Computed values

transition-state theory on r²SCAN+rVV10 run on amorphous SiO2 with a methylated surface, used as a model of SiOCH, having 2.8 Si-CH3 and 1.4 OH per square nanometer, reaction O-H* + Ru(EtCp)2 → O-Ru(EtCp)* + EtCpH (Ru(EtCp)2 = bis(ethylcyclopentadienyl)ruthenium) at a full inhibitor layer of butylphosphonic acid (bound by BuPO3H2 + OH* → PC4H10O3* + H2O; 0.7 per nm²), 10 Pa gas pressure, 1.45 nm² cell (remark: not checked against measurements; one patch of a glass that a learned potential made; the slab may have a lower form; with estimated vibrations) finished: log10 of the net turnover frequency in s⁻¹ at 150 °C, neglecting competing reactions = -24.0, log10 of the net turnover frequency in s⁻¹ at 250 °C, neglecting competing reactions = -18.6, log10 of the net turnover frequency in s⁻¹ at 350 °C, neglecting competing reactions = -15.2